DFT results

| compound | space group | system | functional | result |
|---|---|---|---|---|
| (100)-oriented Hf1 Si1 W1 surface | Pnma | 6.9 Å film | PBEsol | mean density of states in a window of roughly ±0.2 eV centred on E_F 0.774 states/eV per atom |
| B3 V1 | C2/m | Ga-on-B substitution (4-fold site), 1 in 18 | r2SCAN+D3(BJ)-ATM | mean density of states in a window of roughly ±0.4 eV centred on E_F 0.192 states/eV per atom |
| Cd2Hg2STe3 | R3m | (11-20) surface, 6.7 Å film | HSE06 | calculated direct band gap 1.704 eV |
| La3 P1 Se2 | C2/m | neutral vacant Se site (site 2 of 3), 36-atom cell | HSE06 | mean density of states in a window of roughly ±0.4 eV centred on E_F 0.380 states/eV per atom |